We ran LAK on r2SCAN geometries on an O atom (bonded to 4 In; 3.87 Å from the defect) at an O vacancy (charge 0; the missing O was bonded to 3 In and 1 Ga; nearest metals In at 2.1 Å, In at 2.1 Å, Ga at 2.2 Å, In at 2.4 Å and In at 2.6 Å) in amorphous In-Ga-Zn-O (In:Ga:Zn = 3:1:1) (remark: such values missed their lab check; a learned potential made the glass; it may ionize in a larger cell) and found that its C_Q(¹⁷O) is -2.18 MHz. We ran r2SCAN with semicore states on an O atom (bonded to 2 In and 1 Ga at 1.84 to 2.16 Å) in a-InGaZnO4 (low density, 5.53 g/cc) (defect-free, quenched sample 2) (remark: such values missed their lab check; a learned potential made the glass; the sign means little, as η is near 1) and found that its C_Q(¹⁷O) is 4.59 MHz. We ran HSE06 on r2SCAN geometries on an O atom (of a hydroxyl; neighbours Zn at 2.01 Å (which has 4 O), Ga at 2.03 Å (4 O); H at 0.984 Å; 0.98 Å from the defect) at interstitial H (charge -1; as a hydroxyl; nearest metals Zn at 2.6 Å, Ga at 2.6 Å, Ga at 2.7 Å, In at 3.3 Å and In at 3.3 Å) in amorphous In-Ga-Zn-O (In:Ga:Zn = 1:3:2) (remark: such values missed their lab check; a learned potential made the glass; metals trap two of the electrons, and in HSE06 such forms are almost never as stable as charge +1) and found that its C_Q(¹⁷O) is -5.69 MHz and its EFG asymmetry parameter η is 0.61. We ran LAK on r2SCAN geometries on an O atom (bonded to 4 In; 3.86 Å from the defect) at an O vacancy (charge +2; the missing O was bonded to 2 In and 1 Zn; nearest metals Zn at 2.0 Å, In at 2.4 Å, In at 2.6 Å, In at 3.1 Å and Zn at 3.1 Å) in amorphous In-Ga-Zn-O (In:Ga:Zn = 4:2:3) (remark: such values missed their lab check; a learned potential made the glass) and found that its C_Q(¹⁷O) is -2.49 MHz. We ran r2SCAN with semicore states on an O atom (bonded to 3 Ga at 1.82 to 1.97 Å) in Ga2O3 in the amorphous state (defect-free, quenched sample 1) (remark: such values missed their lab check; a learned potential made the glass) and found that its C_Q(¹⁷O) is 5.28 MHz. We ran LAK on r2SCAN geometries on an O atom (bonded to 1 Ga and 2 Zn; 2.54 Å from the defect) at interstitial H (charge -1; as H on metal; nearest metals Zn at 1.7 Å, Zn at 1.7 Å, Zn at 2.6 Å, Ga at 2.6 Å and Zn at 3.4 Å) in amorphous Ga-Zn-O with Ga:Zn = 1:2 (remark: such values missed their lab check; a learned potential made the glass; usually not the lowest form at this charge) and found that its C_Q(¹⁷O) is 5.27 MHz. When an O atom (bonded to 2 In and 2 Zn; 3.50 Å from the defect) at interstitial H (charge -1; as a hydroxyl; nearest metals In at 2.3 Å, Zn at 2.4 Å, In at 2.6 Å, In at 2.7 Å and In at 3.4 Å) in amorphous In-Ga-Zn-O (In:Ga:Zn = 4:1:1) is calculated with HSE06 on r2SCAN geometries (remark: such values missed their lab check; a learned potential made the glass; it may ionize in a larger cell; metals trap two of the electrons, and in HSE06 such forms are almost never as stable as charge +1; includes a lasting rearrangement of the glass), the C_Q(¹⁷O) is 1.45 MHz. We ran r2SCAN with semicore states on an O atom (bonded to 3 In and 1 Zn at 1.95 to 2.56 Å) in amorphous In-Zn-O with In:Zn = 5:1 (defect-free, quenched sample 1) (remark: such values missed their lab check; a learned potential made the glass) and found that its C_Q(¹⁷O) is 2.43 MHz. We ran HSE06 on r2SCAN geometries on an O atom (bonded to 1 In, 1 Ga and 2 Zn at 1.83 to 2.24 Å) in amorphous In-Ga-Zn-O (In:Ga:Zn = 5:1:6) (defect-free, quenched sample 1) (remark: such values missed their lab check; a learned potential made the glass) and found that its C_Q(¹⁷O) is -2.10 MHz. When an O atom (bonded to 4 In; 3.04 Å from the defect) (the lower in coupling of 2 such) at an O vacancy holding two H (charge +2; as one H on metal and a hydroxyl; the missing O was bonded to 4 In; nearest metals In at 2.1 Å, In at 2.2 Å, In at 2.7 Å, In at 3.1 Å and In at 3.5 Å) in amorphous In-Zn oxide (In:Zn = 2:1) is calculated with r2SCAN (remark: such values missed their lab check; a learned potential made the glass), the C_Q(¹⁷O) is -2.40 MHz and the EFG asymmetry parameter η is 0.32. When an O atom (bonded to 1 In, 1 Ga and 2 Zn; 3.34 Å from the defect) at an O vacancy holding one H (charge +1; as H on metal; the missing O was bonded to 3 In and 1 Zn; nearest metals Zn at 1.9 Å, In at 2.2 Å, In at 2.4 Å, In at 2.6 Å and In at 3.5 Å) in amorphous In-Ga-Zn-O (In:Ga:Zn = 2:1:1) is calculated with HSE06 on r2SCAN geometries (remark: such values missed their lab check; a learned potential made the glass), the C_Q(¹⁷O) is 2.62 MHz. We ran HSE06 on r2SCAN geometries on an O atom (bonded to 3 In and 1 Zn; 3.12 Å from the defect) at an O vacancy holding two H (charge 0; as two H on metals; the missing O was bonded to 2 In, 1 Ga and 1 Zn; nearest metals Ga at 2.2 Å, Zn at 2.2 Å, In at 2.2 Å, In at 2.3 Å and In at 3.6 Å) in amorphous In-Ga-Zn-O (In:Ga:Zn = 10:1:1) (remark: such values missed their lab check; a learned potential made the glass) and found that its C_Q(¹⁷O) is -1.30 MHz. We ran r2SCAN with semicore states on an O atom (bonded to 2 In and 2 Zn at 1.98 to 2.52 Å) in amorphous In-Zn-O with In:Zn = 1:2 (defect-free, quenched sample 1) (remark: such values missed their lab check; a learned potential made the glass) and found that its C_Q(¹⁷O) is 2.94 MHz. We ran r2SCAN on an O atom (bonded to 3 In and 1 Zn; 3.92 Å from the defect) at interstitial H (charge +1; as a hydroxyl; nearest metals Zn at 2.3 Å, Zn at 2.5 Å, Zn at 2.5 Å, In at 2.6 Å and In at 2.7 Å) in amorphous In-Ga-Zn-O (In:Ga:Zn = 3:1:2) (remark: such values missed their lab check; a learned potential made the glass) and found that its C_Q(¹⁷O) is 2.29 MHz and its EFG asymmetry parameter η is 0.49. When an O atom (bonded to 3 In; 2.70 Å from the defect) at interstitial H (charge -1; as H on metal; nearest metals In at 1.9 Å, In at 1.9 Å, In at 2.8 Å, In at 3.0 Å and In at 3.3 Å) in amorphous In-Ga-O with In:Ga = 2:1 is calculated with LAK on r2SCAN geometries (remark: such values missed their lab check; a learned potential made the glass; usually not the lowest form at this charge; includes a lasting rearrangement of the glass), the C_Q(¹⁷O) is 5.26 MHz. When an O atom (bonded to 3 Ga; 3.00 Å from the defect) at an O vacancy holding one H (charge +1; as H on metal; the missing O was bonded to 1 In and 2 Ga; nearest metals Ga at 1.8 Å, In at 2.2 Å, Ga at 2.3 Å, Ga at 3.4 Å and Ga at 3.7 Å) in amorphous In-Ga-O with In:Ga = 1:5 is calculated with HSE06 on r2SCAN geometries (remark: such values missed their lab check; a learned potential made the glass), the C_Q(¹⁷O) is 5.48 MHz.